Simulation summary

Formula & Symmetry & Method & Calculated bandgap [eV] \\
\hline
tetragonal IrCoPb$_{2}$ intermetallic & P4/mmm & rSCAN & 0.00 \\